Compound  Space group  Theory  Result  lab value
Ba2TmO3F  I4mm  r2SCAN  crystallographic density D$_{x}$ 6.74 g/cm3; E$_{compound}$ − E$_{competing}$ phases 8 meV/atom  -
EuOS  No. 64  r2SCAN  crystallographic density D$_{x}$ 6.17 g/cm3; E$_{compound}$ − E$_{competing}$ phases 35 meV/atom; cohesive energy (E$_{coh}$) 5.05 eV/atom; DOS at E$_{F}$ 0.78 per eV per atom  -
Br$_{3}$Ca$_{2}$O$_{12}$  No. 1  PBEsol  crystallographic density D$_{x}$ 3.45 g/cm3  -
Ba2EuTaO6  R-3  r2SCAN  crystallographic density D$_{x}$ 7.56 g/cm3; E$_{compound}$ − E$_{competing}$ phases -59 meV/atom; cohesive energy (E$_{coh}$) 6.39 eV/atom  -
barium zinc antimonide BaZn$_{2}$Sb$_{2}$  No. 62  PBE  crystallographic density D$_{x}$ 5.96 g/cm3; E$_{compound}$ − E$_{competing}$ phases -48 meV/atom; cohesive energy (E$_{coh}$) 2.44 eV/atom; DOS at E$_{F}$ 0.04 per eV per atom  -
hawleyite (CdS)  -  r2SCAN  crystallographic density D$_{x}$ 4.72 g/cm3; E$_{compound}$ − E$_{competing}$ phases -413 meV/atom  density = 4.82 g/cm³ (cubic)
copper manganese fluoride CuMn$_{2}$F$_{6}$  No. 2  r²SCAN+U  crystallographic density D$_{x}$ 4.26 g/cm3; E$_{compound}$ − E$_{competing}$ phases 28 meV/atom  -
lithium tungsten fluoride LiWF$_{4}$  No. 65  r²SCAN+U  crystallographic density D$_{x}$ 6.10 g/cm3  -
Pd$_{2}$ZnAl$_{2}$ intermetallic  No. 164  r2SCAN  crystallographic density D$_{x}$ 6.96 g/cm3; E$_{compound}$ − E$_{competing}$ phases 78 meV/atom; cohesive energy (E$_{coh}$) 4.04 eV/atom; DOS at E$_{F}$ 0.32 per eV per atom  -
CaO2  Pa-3  r2SCAN  crystallographic density D$_{x}$ 3.02 g/cm3; E$_{compound}$ − E$_{competing}$ phases 67 meV/atom; cohesive energy (E$_{coh}$) 4.68 eV/atom  CaO2 (I4/mmm): density = 3.23 g/cm³
Ba2Cu2CoO2S2  I4/mmm  r2SCAN  crystallographic density D$_{x}$ 5.95 g/cm3; E$_{compound}$ − E$_{competing}$ phases 90 meV/atom; cohesive energy (E$_{coh}$) 4.67 eV/atom  -
gamma-CsI$_{3}$Pb  No. 62  r²SCAN+rVV10  crystallographic density D$_{x}$ 5.12 g/cm3; E$_{compound}$ − E$_{competing}$ phases 26 meV/atom; cohesive energy (E$_{coh}$) 2.82 eV/atom  -
PSe$_{3}$V  No. 148  r²SCAN+rVV10  crystallographic density D$_{x}$ 4.75 g/cm3; E$_{compound}$ − E$_{competing}$ phases -54 meV/atom; cohesive energy (E$_{coh}$) 3.92 eV/atom  -
α-F$_{2}$Pb  No. 62  r2SCAN  crystallographic density D$_{x}$ 8.62 g/cm3; E$_{compound}$ − E$_{competing}$ phases 76 meV/atom; cohesive energy (E$_{coh}$) 4.01 eV/atom  density = 8.24 g/cm³ (α, orthorhombic), cohesive energy = 244.2 kcal/mol (PbCl2 type)
Bi2Ge3Te6  R3m  r²SCAN+rVV10  crystallographic density D$_{x}$ 6.98 g/cm3; E$_{compound}$ − E$_{competing}$ phases 47 meV/atom; cohesive energy (E$_{coh}$) 3.06 eV/atom  density = 7.15 g/cm³ (directly measured density)
antifluorite PRh$_{2}$  -  r2SCAN  crystallographic density D$_{x}$ 9.42 g/cm3; E$_{compound}$ − E$_{competing}$ phases -214 meV/atom; cohesive energy (E$_{coh}$) 5.60 eV/atom; DOS at E$_{F}$ 0.30 per eV per atom  density = 9.13 g/cm³ (cubic)